rev-vdW-DF2 predicts that the reaction Rh(CH2CHCH2)(CO)2* → Rh(CO)2* + CH2CHCH2* on Si-terminated MnP-type RhSi(011) (axes b < a < c) precovered with 3.8 CH2CHCH2 per nm² (in-plane cell area 1.58 nm²) (remark: the layer has a lower arrangement that the search missed; the saddle has no imaginary mode on a rigid slab; the surface itself rearranges) has a Rh-C separation at the saddle point for the dissociating bond of 3.21 Å, a Bader charge on the adsorbate in the transition state (net) of -1.36 e and a change in forward activation energy on including zero-point energy of -0.07 eV.
rev-vdW-DF2 gives the reaction Rh(cyclo[CCHCHCHCH])(CH2CHCHCH2)* → Rh(CH2CHCHCH2)* + cyclo[CCHCHCHCH]* on Rh(100) a Rh-C separation at the saddle point for the dissociating bond of 2.96 Å, a magnitude of the imaginary frequency at the transition state in the rigid-slab approximation of 45 cm^-1, a Bader charge on the adsorbate in the transition state (net) of -0.36 e and a change in forward activation energy on including zero-point energy of -0.02 eV.